{"compound": "CsFeO2", "space_group": "Fd-3m", "method": "LDA (VWN)", "remark": "not the ground state", "net magnetic moment μ [μB/atom]": 0.93}
{"compound": "U2Co3Si", "space_group": "P63/mmc", "system": "+1.2% biaxial strain in the (0001) plane", "method": "r²SCAN", "net magnetic moment μ [μB/atom]": 0.41}